First-principles data

AM05 run on GeSiCSn (P3m1) finished: heat of formation = 0.4 eV per atom
MACE-MPA-0 (machine-learned potential) run on Al4Ga4CoGd2 (No. 123) (remark: without LO-TO splitting) finished: highest optical phonon frequency at Γ = 254 1/cm
DFT-PBE run on ordered Hf0.5Zr0.25Ti0.25S2 (No. 111), at p = 2.5 GPa finished: volume per atom = 20 Å3/atom
DFT-PBE run on TiHfLaLiO6 (No. 216), at p = 10 GPa (remark: doubtful) finished: electron band mass = 0.62 m_e
DFT-PBE run on Cu3Ga (No. 221) (remark: without LO-TO splitting) finished: highest optical phonon frequency at Γ = 216 1/cm
DFT-PBE run on T′-Nd2CuO4 (I4/mmm) finished: total magnetic moment per atom = 0.8 μ_B/atom
DFT-PBEsol run on TaWCN (Pmm2) finished: heat of formation = -0.8 eV per atom
DFT-PBE run on SnHfO4 (No. 115) finished: volume per atom = 12 Å3/atom
DFT-PBE run on tetragonal TiPbO3, +3% [100] uniaxial strain, lateral dimensions fixed finished: computed lowest direct band-gap energy E_dir = 2.893 eV
DFT-PBEsol run on ordered Hf0.25Zr0.75O2 (No. 12) finished: computed band gap = 3.6 eV
DFT-PBEsol run on FeMgClBr3, two-dimensional (2D) nanosheet, uniaxial strain εyy = +2%, y in-plane and ⊥ shortest lattice vector finished: total magnetic moment per atom = 0.7 μ_B/atom
DFT (LDA) run on BiTeI, two-dimensional (2D) nanosheet finished: computed lowest direct band-gap energy E_dir = 1.991 eV
DFT-PBE run on CuAg3Co2 (No. 10), at p = 1.5 GPa finished: near-Fermi-level density of states (DOS, window half-width ≈ 0.2 eV) = 0.881 states/eV per atom, spin polarization near the Fermi level = -66.13 %, maximum atom-resolved spin moment = 1.732 Bohr magnetons
DFT-PBE run on AlVO3 (No. 148), -4.5% (0001) biaxial strain finished: near-Fermi-level density of states (DOS, window half-width ≈ 0.2 eV) = 0.343 states/eV per atom, spin polarization near the Fermi level = -88.93 %, maximum atom-resolved spin moment = 0.783 Bohr magnetons
DFT-PBEsol run on Mo2Nb3N5 (R-3m) finished: near-Fermi-level density of states (DOS, window half-width ≈ 0.2 eV) = 0.606 states/eV per atom
MACE-MPA-0 (machine-learned potential) run on CrLaKO4 (No. 107) finished: C44 = 19.89 GPa